Computed values

When ZrTa3Ga2 (space group Fmm2) is calculated with DFT-r2SCAN, the theoretical energy band gap is 0.00 eV.
When In2Ga6Se7S (space group P3m1) (-0.5% biaxial strain in the (0001) plane) is calculated with r2SCAN+D3(BJ), the strain component in the direction normal to (0001) is 0.296 %.